Task: estimate the DFT-LDA result for W substituting for Ta in Ta2Co (I4/mcm) (1 in 16) (remark: doubtful: it includes the strain energy of another functional's geometry).
Answer: ΔE_sub 0.31 eV

Q: What does PET-OMat-S (machine-learned potential) give for Y₄Pd₂Ag(101̄1) surface (#166) (t_film = 12.6 Å)?
A: The surface energy γ is 0.89 J/m².

Q: What does AM05 give for thortveitite-type scandium disilicate?
A: The computed energy band gap is 4.37 eV.

Q: What does DFT (PBEsol) give for Ir incorporated on the Pt sublattice (next to 3 Pd and 9 Pt) in Pt₆Pd₂Cu (#187) (x_Ir = 16.7%)?
A: The DOS within ~0.4 eV of EF is 1.299 states/eV per atom.

Q: What does PBEsol+DMFT give for the (100) surface of FeIr2 (C2/m) (14.0 Å film) (remark: not the ground state)?
A: The computed energy band gap is 0.00 eV.

Task: estimate the DFT (PBEsol) result for a slab model of the (100) surface of Ti₂Pt₂In (film thickness ~7 Å, plane indexed on the ordered lattice, Cu replacing the outermost Pt atoms).
Answer: average nearest-neighbor distance 2.573 Å, thickness excluding van der Waals radii 5.504 Å and substituent–host nearest-neighbor distance in the film 2.596 Å

Task: estimate the HSE06 hybrid DFT result for a neutral O-site vacancy (site 1 of 3) in BiGaO₃ (#26) (supercell of 30 atoms).
Answer: mean outward relaxation of the nearest neighbours around the defect 0.015 Å and largest host-atom relaxation distance 0.313 Å

Experiment gives Nb3B4 (Immm) a work function of 3.88 eV (extrapolated to 0 K from linear high-temperature dependence).
Q: What does HSE06 hybrid DFT give for the (100) surface of Nb3B4 (Immm) (7.8 Å film)?
A: The work function φ is 3.97 eV.

Task: estimate the r2SCAN meta-GGA result for a neutral Sc-site vacancy (next to 3 Ga, 3 Sb and 8 Sc) in Sc₁₀Ga₃Sb₃ (#189) (32-atom supercell, referenced to the pure elements).
Answer: formation energy 2.05 eV

Task: estimate the SOGGA result for a neutral Te-site vacancy in a sheet of InGaSTe (36-atom supercell, referenced to the pure elements) (remark: doubtful: it includes the strain energy of another functional's geometry).
Answer: formation energy 2.30 eV

Task: estimate the r²SCAN+D3(BJ) result for a nanosheet of NpSeO₅ (#11) (layer count 1) (remark: doubtful).
Answer: computed energy band gap 0.89 eV

Task: estimate the DFT (PBEsol) result for the (010) surface of BaSr2FeO5 (Immm) (5.8 Å film).
Answer: magnetic moment per atom 0.44 μB per atom

Task: estimate the HSE06+D3 result for a nanosheet of ScInS₃ (#11) (layer count 1).
Answer: computed energy band gap 3.00 eV

Q: What does r2SCAN meta-GGA give for ZnIn8 (I4/mmm) (remark: doubtful)?
A: The DOS within ~0.2 eV of EF is 0.374 states/eV per atom.

Task: estimate the MS-PBEl result for a neutral P-site vacancy in Ga₄AlN₄P (#44) (supercell of 50 atoms).
Answer: DOS within ~0.4 eV of EF 0.104 states/eV per atom

Task: estimate the r2SCAN meta-GGA result for neutral Y on the Sc site (site 2 of 2) in YScN₂ (#12) (32-atom supercell, referenced to the pure elements).
Answer: formation energy 0.48 eV

Q: What does PET-MAD-S 1.6 (machine-learned potential) give for AgCuIn₂Te₃S (#8)?
A: The formation energy per atom is -0.42 eV atom⁻¹.

Task: estimate the HISS result for Sc substituting for Zr (14-fold site) in Zr3GeN (Cmcm) (1 in 18).
Answer: DOS within ~0.4 eV of EF 0.356 states/eV per atom

Task: estimate the HSE06 hybrid DFT result for Fe₃PtNi₃(100) surface (#107) (t_film = 6.4 Å).
Answer: magnetic moment per atom 1.81 μB per atom

Task: estimate the r²SCAN+rVV10 result for Cs₂WO₂F₄(010) surface (#12) (t_film = 9.2 Å).
Answer: electron affinity χ 3.22 eV

Q: What does HSE06 hybrid DFT give for Sr₂TaO₄(100) surface (#139) (t_film = 10.0 Å)?
A: The work function φ is 2.69 eV.

Task: estimate the r2SCAN meta-GGA result for Fe substituting for Ni (next to 9 Ni and 3 Pt) in Pt3Ni5 (C2/m) (1 in 15).
Answer: lattice parameter a 11.16 Å, lattice parameter b 2.656 Å, unit-cell parameter c 8.773 Å, average bond length at the dopant site (12 nearest neighbors) 2.570 Å and lattice volume change on a per-atom basis 0.228 %

Q: What does HSE06 hybrid DFT give for Ag₂HgGeSe₃Te(010) surface (#8) (t_film = 4.2 Å)?
A: The ionization potential (IP) is 6.21 eV.

Task: estimate the PBEsol+DMFT result for PtNi₆Cu (#123).
Answer: computed energy band gap 0.00 eV

Task: estimate the r²SCAN0 result for a neutral Te-site vacancy (site 4 of 4) in CdZn₆Se₃Te₄ (#160) (supercell of 42 atoms).
Answer: computed largest spacing between adjacent energy levels near the Fermi level 1.633 eV and computed highest occupied to lowest unoccupied eigenvalue gap 1.633 eV

Task: estimate the DFT-LDA result for the neutral H interstitial in CrMnFeGa (#216) (supercell of 32 atoms).
Answer: DOS within ~0.4 eV of EF 0.994 states/eV per atom

Task: estimate the rMS-RPBEl result for the (001) surface of Ti2MoGe6 (C222) (13.4 Å film).
Answer: work function φ 3.80 eV

Q: What does LAK give for MgSnS2 (Pmmm)?
A: The DOS within ~0.4 eV of EF is 0.035 states/eV per atom.

Q: What does HSE06 hybrid DFT give for CsKPdH₄(100) surface (#119) (t_film = 6.1 Å)?
A: The computed energy band gap is 4.05 eV.

Task: estimate the HSE06 hybrid DFT result for NaBaScSi₂O₇ (#11).
Answer: computed largest spacing between adjacent energy levels near the Fermi level 6.369 eV and computed highest occupied to lowest unoccupied eigenvalue gap 6.369 eV

Q: What does DFT (PBEsol) give for N incorporated on the C sublattice (next to 3 Hf and 3 Ti) in Hf₃TiC₂S₂ (#156) (1 out of 8)?
A: The DOS within ~0.4 eV of EF is 0.255 states/eV per atom.

Task: estimate the DFT (PBEsol) result for Ti₂Ag(100) surface (#139) (t_film = 4.4 Å).
Answer: surface energy γ 2.03 J/m²